Computed values

* Si(111), with one OH on each top Si atom, band of the antisymmetric Si-C stretch of CH3 bonded to Si (mixed with the rock of CH3 bonded to Si; 2 modes per cell) at the reacting site after the step O-H* + SiMe3(NMe2) → O-SiMe3* + HNMe2, 1.2 nm² cell: PBEsol (remark: an idealized termination; the product may have lower forms) harmonic freq. (intensity-weighted avg.) 670 cm-1
* the reaction N2O* → N2* + O* on Ir(111) precovered with 1.9 (EtCp) per nm², 1.61 nm² cell: harmonic transition-state theory on RPBE//rev-vdW-DF2 (remark: no saddle was found on the path; the reactant is unbound in this method, so this means little) base-10 logarithm of the forward reaction rate constant in s⁻¹ at 200 °C 11.4, base-10 logarithm of the forward reaction rate constant in s⁻¹ at 300 °C 11.8, base-10 logarithm of the forward reaction rate constant in s⁻¹ at 400 °C 12.0
* monoclinic (P21/c) HfO2 with La on 6.25% of the cation sites and compensating vacancies on 1.56% of the O sites, with the dopants filling adjacent cation planes in turn, normal to the polar phase's c axis, stress-free, Hf30La2O63 cell: r2SCAN direction-averaged clamped-strain static permittivity 18.3, lowest principal static dielectric constant at constant strain 15.4, intermediate principal value of the clamped static dielectric tensor 19.0, ε_max^S (static, largest principal value) 20.6
* hydroxylated α-Al2O3(0001), with 15.3 bridging OH per nm², band of the antisymmetric deformation of CH3 bonded to O (mixed with the umbrella of CH3 bonded to O; 4 modes per cell) at the reacting site after the step O-H* + SiPh(OMe)3 → O-SiPh(OMe)2* + MeOH, 1.4 nm² cell: r²SCAN+rVV10 (remark: not checked against measurements; the product may have lower forms) IIR per cell (E ⊥ surface) 4.1 km/mol
* reaction Rh(C2H4)2(acac)(g) + 13/2 H2(g) → Rh(s) + 2 CO(g) + 7 CH4(g), acac: acetylacetonate: r²SCAN+rVV10//rev-vdW-DF2 (remark: this method missed its lab check, putting depositions too far uphill) reaction energy (electronic) -5.00 eV, Gibbs reaction energy at 200 °C, all gases at 1 bar each -5.86 eV, Gibbs reaction energy at 300 °C, all gases at 1 bar each -6.18 eV, Gibbs reaction energy at 400 °C, all gases at 1 bar each -6.46 eV
* tantalum carbide Ta2C [P-3m1, no. 164], Be_Ta center, rich limits set by the pure elements or spontaneous vacancies, ignoring other compounds: PBEsol on r²SCAN geometries (remark: not checked against measurements) solution energy of Be under Ta-rich conditions, relative to bulk Be 3.39 eV, solution energy of Be under C-rich conditions, relative to bulk Be 2.39 eV
* hydroxylated monoclinic HfO2(001), with 7.6 bridging OH per nm², band of the antisymmetric Hf-O stretch of OH bonded to two Hf (4 modes per cell) at the reacting site after the step O-H* + MoO2Cl2 → O-MoO2Cl* + HCl, 1.1 nm² cell: PBEsol (remark: such values missed their lab check in r2SCAN+rVV10; the product may have lower forms; less sure, as it couples to atoms that were held) harmonic freq. (intensity-weighted avg.) 508 cm-1
* 2H-AlN, Y_Al–Zr_Al complex, charge -1, spin 1, about Cs symmetry, nucleus: Y with 5 N at 2.18 to 2.87 Å, part of the defect, 2.89 Å from the atom with the most spin: HSE06 (remark: hardly checked against measurements for such a metal; sensitive to the k-mesh; the orbital term is left out, and may be large; the isotropic part lacks core polarization) smallest-magnitude principal value of the ⁸⁹Y hyperfine tensor -4.19 MHz, ⁸⁹Y principal hyperfine coupling constant (intermediate in magnitude) -10.2 MHz, ⁸⁹Y principal hyperfine coupling constant (largest in magnitude) -12.8 MHz
* amorphous In2O3, O atom (bonded to 4 In at 2.14 to 2.33 Å), defect-free, quenched sample 5: HSE06 on r²SCAN geometries (remark: such values missed their lab check; a learned potential made the glass) ¹⁷O C_Q -1.95 MHz
* Ti(0001) with 3.4 Br per nm² on its terrace, etch step *TiBr3 + *Br → TiBr4(g) (the Ti is an adatom, and takes Br from the terrace), 1.19 nm² cell: RPBE//r²SCAN+rVV10 (remark: not checked against measurements; its electronic state is in doubt; r2SCAN+rVV10's magnetism here may be an artefact; the saddle may be that of another motion) activation energy from an intermediate 0.33 eV, Ea,reverse relative to an intermediate 0.16 eV, overall activation energy with desorption included, taken as the largest climb from any state to a later one 3.80 eV
* SiHCl3(ads) → SiCl3(ads) + H(ads) on Si-terminated IrSi(011), axes b < a < c, at an F precoverage of 5.1 nm⁻², 1.57 nm² cell: optB88-vdW//rev-vdW-DF2 (remark: the same calculation in rev-vdW-DF2 missed its lab check on clean surfaces' barriers) reaction barrier measured from the adsorbed reactant 0.40 eV, ΔETS relative to the clean surface (gas-phase reference for both) 0.26 eV
* amorphous In-Ga oxide (In:Ga = 1:2), O atom (bonded to 1 In and 3 Ga; 3.13 Å from the defect) at an O vacancy holding one H (charge +1; as H on metal; the missing O was bonded to 3 Ga; nearest metals Ga at 1.9 Å, Ga at 2.3 Å, Ga at 2.7 Å, Ga at 2.9 Å and Ga at 2.9 Å): HSE06 on r²SCAN geometries (remark: such values missed their lab check; a learned potential made the glass; the sign means little, as η is near 1) ¹⁷O C_Q -3.32 MHz
* NiSi(010) surface step CH2CHNH2(ad) → CHCHNH2(ad) + H(ad) (Ni/Si-terminated, cell edges b < a < c): rev-vdW-DF2 (remark: this method missed its lab check) reaction barrier measured from the adsorbed reactant 1.55 eV, ETS relative to the gas-phase reactant -0.85 eV
* periclase (MgO), Na_i center, charge +1, no free-carrier scattering: HSE06 (partly with r²SCAN force constants) + T-matrix and Boltzmann transport (remark: the same calculation in r2SCAN missed its lab check on dopants that give free carriers; the defect's scattering is probably a little low; may not be converged in the phonon mesh) n_defect for a 10% reduction in κL at 300 K 1.2e+19 cm⁻³, n_defect for a 50% reduction in κL at 300 K 2.2e+20 cm⁻³
* Al(CH3)3Cl on the Al-terminated (10-11) surface of Ni2Al3: r²SCAN+rVV10//rev-vdW-DF2 (remark: the same calculation in rev-vdW-DF2 missed its lab check; some starts fell apart, so it may be short-lived) ΔEf [Al(s), CH4(g), HCl(g), H2(g) reference] -0.98 eV
* α-cristobalite SiO2(101) slab with single (Q3) silanols at a coverage of 4.9 nm⁻², C atom (bonded to H and 3 C; one of 3 alike) of intact adsorbed La(iPrCp)3, coverage 0.61 per nm²: HSE06 ΔSCF on r²SCAN+rVV10 geometries (remark: not checked against measurements) core-level C 1s binding-energy shift (relative to C bonded to H and 3 C in gaseous La(iPrCp)3, a mean over 3 such atoms) -0.45 eV
* sinoite (Si2N2O), Al_Si–H_i complex, in its lowest form at each charge: HSE06 (remark: not checked against measurements) relaxation volume in charge state +1 with the Fermi level at the valence band maximum 2.6 Å^3, relaxation volume of the defect with charge +1, electron chemical potential at the CBM 11.9 Å^3
* SiC [F-43m, no. 216], Al interstitial at the Si-core 90° Shockley partial dislocation, Burgers vector 1/6⟨112⟩, line along ⟨110⟩, glide plane (111), core structure: glide set, with the double-period reconstruction, one defect per 12.3 Å of line: r2SCAN (remark: this method missed its lab check in Si) defect–dislocation binding energy for q = +3, positive for attraction 0.93 eV
* a Si vacancy near the interface of SiO2 on Si0.75Ge0.25(001) strained to Si, 0.9 Å into the Si0.75Ge0.25 from interface 1: TASK (remark: one site in one model; one charge is only metastable; the defect moves or rebonds away from this site; includes a wider rearrangement of the stack; its rebonding leaves an atom further out short of a bond; the same calculation in HSE06 missed its lab check) Fermi level position above the Si0.75Ge0.25 VBM where the stable charge state changes between -1 and -2 1.21 eV
* InGaZnO4 (amorphous, quench rate = 270 K/ps), O atom (neighbours Zn at 1.90 Å (which has 4 O), Zn at 1.95 Å (4 O), In at 2.09 Å (5 O), Zn at 2.09 Å (5 O); 3.29 Å from the defect) at an O vacancy (charge 0; the missing O was bonded to 1 In, 1 Ga and 1 Zn; nearest metals Ga at 1.6 Å, In at 2.4 Å, Zn at 2.5 Å, Zn at 2.8 Å and In at 3.0 Å), 1 eV broadening, energy scale calibrated to ZnO's measured peak: LAK with a full core hole on r²SCAN geometries (remark: such values missed their lab check; a learned potential made the glass; it may ionize in a larger cell) O K-edge absorption onset at a cross section of 0.25 Mb 531.63 eV, O K-edge XAS intensity-weighted average energy (IWAE, 528–548 eV) 538.93 eV, X-ray absorption peak energy Ep (O K edge, 1st of 4 peaks) 534.3 eV, position of the 2nd of 4 oxygen K-edge absorption peaks 536.1 eV, O K-edge absorption peak energy (3rd of 4 peaks) 539.3 eV, photon energy of the 4th of 4 absorption maxima at the oxygen K edge 545.2 eV
* V_O near the a-La2O3/a-SiO2 interface, 1.6 Å into the amorphous SiO2 from interface 1, at a site bonded to 2 Si: r2SCAN (remark: one site in one model; a metastable level in HSE06; a nearby site is lower; a lower state of another sort isn't counted; the same calculation in HSE06 missed its lab check) (+1/0) charge transition level above the VBM of amorphous La2O3 0.05 eV
* phosphorus-doped oxide (PSG) with 1 P per 8 Si (Si32P4O74 cell), reaction Si-O + H2S → Si-SH + H-O of one molecule with one Si-O bond, at one 1.62 Å bond picked as typical, with the attacked Si bonded to 4 O, and the leaving O to 2 Si at an angle of 141° to the bond: r²SCAN+rVV10 (remark: the glass is a bond-switching model) calculated zone-centre energy gap of the cell prior to the molecule's arrival 5.85 eV, calculated Γ-point band gap of the supercell in the pre-reaction complex 4.48 eV, calculated Eg(Γ) at the transition state 4.62 eV, calculated HOMO–LUMO gap of the product cell at Γ 4.16 eV
* β-Si3N4(0001) with 6.0 NH2 and 6.0 NH per nm², O atom (in C6H14O3V; bonded to C and V; accepting an H bond from N; one of 2 alike) of the adsorbed product of the step N-H* + VO(OiPr)3 → N-VO(OiPr)2* + iPrOH, coverage 0.67 per nm²: r²SCAN on r²SCAN+rVV10 geometries (remark: the product may have lower forms) Bader charge on O in the ground state -1.12 e, q_Bader(O) with the core hole (hole charge included) -0.69 e, adsorbate Bader electron gain in the core-hole state (overstates charge transfer) 0.24
* nitrided SiO2 on the polar faces of 4H-SiC, C atom (bonded to 1 H at 1.09 Å and 3 Si at 1.87 to 1.88 Å; bonded to the added H; 3.4 Å into the 4H-SiC from the interface at the C face (000-1) of 4H-SiC) at interstitial H (charge +1; 2.3 Å into the 4H-SiC from the interface at the C face (000-1) of 4H-SiC) in a stack: r²SCAN ΔSCF on HSE06 geometries (remark: atoms' shifts narrowly missed their lab check; one small model of the interface) ΔBE(C 1s) vs. the interior average of defect-free 4H-SiC 0.69 eV